## bare (100) face of Al, recoil ejection of Al from the surface, kick 25° from the outward normal at a random open azimuth to the Al atom, which has 8 Al-Al bonds to the surface and is outermost, 1.27 nm² cell at 0 K
r²SCAN molecular dynamics results
remark: this method missed its lab check on differences between elements' cohesive energies; from the kinematics of one elastic head-on hit from behind, so not a sputtering threshold
minimum He ion energy to give the threshold recoil: 12.5 eV
minimum Ne ion energy to give the threshold recoil: 5.75 eV
minimum Ar ion energy to give the threshold recoil: 5.85 eV
minimum Kr ion energy to give the threshold recoil: 7.65 eV
minimum Xe ion energy to give the threshold recoil: 9.96 eV
minimum electron energy to give the threshold recoil: 65.1 keV

## amorphous indium zinc oxide with an atomic In:Zn ratio of 1:1, O atom (neighbours Zn at 1.98 Å (which has 4 O), In at 2.14 Å (5 O), In at 2.15 Å (5 O), In at 2.22 Å (5 O); 2.43 Å from the defect) at an O vacancy holding one H (charge +1; as H on metal; the missing O was bonded to 4 In; nearest metals In at 2.1 Å, In at 2.1 Å, In at 2.4 Å, In at 2.5 Å and In at 3.6 Å)
r²SCAN ΔSCF results
remark: not checked against measurements; a learned potential made the glass; without the cell's charged background, about 0.2 eV higher per unit of positive charge
core-level O 1s binding-energy shift (relative to its element's mean in the defect-free film): 0.08 eV